Simulation summary

Q: What does PBEsol give for Na<sub>2</sub>BaCaTa<sub>4</sub>O<sub>12</sub> [Immm, #71]?
A: The bulk elastic modulus is 157 GPa.

Task: estimate the r2SCAN+rVV10 result for Ra<sub>6</sub>Pt<sub>2</sub>TlBi intermetallic [Pmn2<sub>1</sub>, #31].
Answer: bulk elastic modulus 25 GPa

Task: estimate the r2SCAN result for RhIr<sub>2</sub>Sn<sub>3</sub> intermetallic [Amm2, #38].
Answer: bulk elastic modulus 164 GPa

Task: estimate the r2SCAN result for Y<sub>2</sub>O<sub>2</sub>(O<sub>2</sub>) [C2/m, #12].
Answer: bulk elastic modulus 149 GPa

Q: What does r2SCAN give for TiTa<sub>3</sub>C<sub>2</sub>N<sub>2</sub> [R-3m, #166]?
A: The bulk elastic modulus is 326 GPa.

Task: estimate the r2SCAN result for KCaCrO4F [P21/c].
Answer: bulk elastic modulus 38 GPa

Q: What does r2SCAN+U give for the nickel oxide NiO<sub>2</sub> [Pnma, #62]?
A: The bulk elastic modulus is 168 GPa.

Q: What does r2SCAN+rVV10 give for InSbSi<sub>2</sub>Te<sub>6</sub> [R3, #146]?
A: The bulk elastic modulus is 25 GPa.

Task: estimate the r2SCAN result for Zr<sub>3</sub>Nb<sub>2</sub> intermetallic [R-3m, #166].
Answer: bulk elastic modulus 111 GPa

Q: What does r2SCAN give for Rb2Mo3O9(TeO3) [R3]?
A: The bulk elastic modulus is 36 GPa.

Q: What does r2SCAN+rVV10 give for the barium titanium fluoride BaTiF<sub>6</sub> [R-3m, #166]?
A: The bulk elastic modulus is 64 GPa.

Q: What does r2SCAN+rVV10 give for Ga<sub>7</sub>AlSb<sub>4</sub>As<sub>4</sub> [P2, #3]?
A: The bulk elastic modulus is 65 GPa.

Task: estimate the r2SCAN result for the magnesium vanadium nitride MgV<sub>2</sub>N<sub>3</sub> [R-3m, #166].
Answer: bulk elastic modulus 268 GPa

Q: What does r2SCAN+rVV10 give for Cs3InBiAs [Ima2]?
A: The bulk elastic modulus is 13 GPa.

Q: What does r2SCAN give for the strontium vanadium oxide SrV<sub>2</sub>O<sub>6</sub> [C2/m, #12]?
A: The bulk elastic modulus is 26 GPa.

Q: What does r2SCAN give for the lithium iridium tin germanide LiIr<sub>2</sub>SnGe<sub>2</sub> [P6<sub>3</sub>/mmc, #194]?
A: The bulk elastic modulus is 154 GPa.

Task: estimate the r2SCAN result for the manganese cobalt arsenide MnCoAs [F-43m, #216].
Answer: bulk elastic modulus 123 GPa

Task: estimate the r2SCAN result for MgAl<sub>3</sub>GeN<sub>5</sub> [P2<sub>1</sub>, #4].
Answer: bulk elastic modulus 191 GPa

Q: What does PBEsol give for the hafnium titanium aluminum nitride HfTiAlN [P6<sub>3</sub>mc, #186]?
A: The bulk elastic modulus is 162 GPa.

Q: What does r2SCAN give for the zirconium niobium carbide Zr<sub>3</sub>Nb<sub>3</sub>C [Fd-3m, #227]?
A: The bulk elastic modulus is 147 GPa.

Q: What does r2SCAN give for the lithium ruthenium nitride LiRu<sub>7</sub>N [Cmc2<sub>1</sub>, #36]?
A: The bulk elastic modulus is 247 GPa.

Q: What does r2SCAN give for the zinc beryllium sulfide ZnBeS<sub>2</sub> [Pna2<sub>1</sub>, #33]?
A: The bulk elastic modulus is 87 GPa.

Task: estimate the r2SCAN result for the barium nickel oxide Ba<sub>2</sub>NiO<sub>4</sub> [I4/mmm, #139].
Answer: bulk elastic modulus 97 GPa

Q: What does r2SCAN+U give for the strontium copper tin oxide SrCu<sub>3</sub>Sn<sub>4</sub>O<sub>12</sub> [Im-3, #204]?
A: The bulk elastic modulus is 199 GPa.